According to PET-MAD-S 1.6+D3(BJ) (machine-learned potential), In3PAs2 (I-4m2, No. 119) has a mean atomic volume of 27.1 A^3/atom.